First-principles data

When neutral V_Hf (site 1 of 3) in Hf3ZrC2N2 (P4mm, no. 99) (32-atom supercell, elemental reference states) is calculated with SCAN (remark: doubtful: it includes the strain energy of another functional's geometry), the energy of formation is 7.00 eV.
We ran AM05 on neutral S_Se (next to 4 Zn) in Cd2Zn3S2Se3 (Cm, no. 8) (30-atom supercell, elemental reference states) (remark: doubtful: it includes the strain energy of another functional's geometry) and found that its energy of formation is -0.04 eV.
We ran MS1 on neutral V_Sb in Pd3Sb2S2 (I213, no. 199) (28-atom supercell, elemental reference states) and found that its energy of formation is 0.77 eV.
We ran r²SCAN+D3(BJ) on neutral V_C (site 3 of 3) in Ti3C2O (C2/m, no. 12) (36-atom supercell, elemental reference states) and found that its energy of formation is 2.28 eV.
We ran MS-PBEl on neutral Ga_Se (site 1 of 2) in Y6GaAs2Se3 (C2/m, no. 12) (36-atom supercell, elemental reference states) (remark: doubtful: it includes the strain energy of another functional's geometry) and found that its energy of formation is 2.95 eV.
We ran DFT (r2SCAN) on neutral Ta_Cr in Ta4MoCr (P4/mmm, no. 123) (24-atom supercell, elemental reference states) and found that its energy of formation is 0.18 eV.
When neutral V_Mg in MgCoB (P4/nmm, no. 129) (24-atom supercell, elemental reference states) is calculated with DFT (PBEsol), the energy of formation is 1.80 eV.
When neutral V_In (next to 2 N and 2 P) in In2Al2N3P (Pm, no. 6) ((001) biaxial strain ε = -2.4% (indexed on the ordered crystal's axes), 32 atoms per cell, elemental reference states) is calculated with optB88-vdW (remark: doubtful: it includes the strain energy of another functional's geometry), the energy of formation is -2.41 eV.
When a neutral Se vacancy in Hf5Se4 (I4/m) (27-atom cell, Hf-rich) is calculated with hybrid DFT (HSE06) (remark: doubtful: it includes the strain energy of another functional's geometry), the energy of formation is 1.84 eV.
We ran DFT (r2SCAN) on neutral V_Ti (site 2 of 3) in Ti3TaAl8 (Amm2, no. 38) (36-atom supercell, elemental reference states) and found that its energy of formation is 2.32 eV.
When neutral V_In in ScZnIn2 (Cmcm, no. 63) (32-atom supercell, elemental reference states) is calculated with r²SCAN+SOC (remark: doubtful: it includes the strain energy of another functional's geometry), the energy of formation is 1.23 eV.
When neutral V_Sb (site 1 of 2) in La8Sb5Te (I-4, no. 82) (28-atom supercell, elemental reference states) is calculated with DFT (PBEsol), the energy of formation is 3.74 eV.
We ran BEEF-vdW on neutral V_Al (site 3 of 5) in La2AgAl7 (P-4m2, no. 115) (40-atom supercell, elemental reference states) and found that its energy of formation is 0.84 eV.
When neutral N_i in LaFe3Ge2 (P63/mmc, no. 194) (36-atom supercell, elemental reference states) is calculated with SevenNet-0 (machine-learned potential), the energy of formation is -0.54 eV.
When neutral V_Sc in ScAuO3 (Cmmm, no. 65) (30-atom supercell, elemental reference states) is calculated with DFT (r2SCAN), the energy of formation is 13.20 eV.
We ran SCAN+rVV10 on neutral V_Ti in a sheet of ordered Zr0.25Ti0.75Se2 (36-atom supercell, elemental reference states) (remark: doubtful: it includes the strain energy of another functional's geometry) and found that its energy of formation is 6.28 eV.
We ran MS1 on neutral V_Zr in Zr2AuAg (P4/mmm, no. 123) (32-atom supercell, elemental reference states) (remark: doubtful: it includes the strain energy of another functional's geometry) and found that its energy of formation is 1.98 eV.
We ran rVV10 on neutral V_Te in Hf3S5Te (P31m, no. 157) (54-atom supercell, elemental reference states) (remark: doubtful) and found that its energy of formation is 2.43 eV.
When neutral V_Ga in NaGaAs (C2/m, no. 12) (36-atom supercell, elemental reference states) is calculated with DFT (r2SCAN), the energy of formation is 1.93 eV.
We ran MACE-MPA-0 (machine-learned potential) on neutral Si_C (next to 3 Ta and 3 Ti) in TaTi2C2Si (P-3m1, no. 164) (48-atom supercell, elemental reference states) and found that its energy of formation is 3.19 eV.
When neutral V_S (site 5 of 6) in TiMo3S6Te2 (P1, no. 1) (24-atom supercell, elemental reference states) is calculated with PET-OMat-S (machine-learned potential) (remark: doubtful: it includes the strain energy of another functional's geometry), the energy of formation is 2.98 eV.
When a neutral Pd vacancy in PdAuSnBi (P3m1) (36-atom cell, from the pure elements) is calculated with MACE-MPA-0 (machine-learned potential), the energy of formation is 0.92 eV.
When neutral Vac_Zn in V2ZnN (R-3m, no. 166) (28-atom supercell, elemental reference states) is calculated with OFR2 (remark: doubtful: it includes the strain energy of another functional's geometry), the energy of formation is 1.98 eV.
We ran hybrid DFT (HSE06) on neutral Ti_P in ScTiP (P4/nmm, no. 129) (48-atom supercell, elemental reference states) (remark: doubtful: it includes the strain energy of another functional's geometry) and found that its energy of formation is 6.09 eV.